{"formula": "pyridine adsorbed on fluorinated bixbyite In2O3(111), with 3.4 bridging F per nm²", "case": "molecular adsorption, coverage 0.56 nm⁻²", "xc": "r2SCAN+rVV10", "shortest bond from adsorbate N to surface In [Å]": 2.42}
{"formula": "SiMe3(NHSiMe3) adsorbed on bare InP(110)", "case": "molecular adsorption, coverage 0.68 nm⁻²", "xc": "r2SCAN+rVV10", "shortest bond from adsorbate N to surface In [Å]": 2.50, "largest change in Si-N bond length on adsorption [Å]": 0.078, "largest change in N-H bond length on adsorption [Å]": 0.017}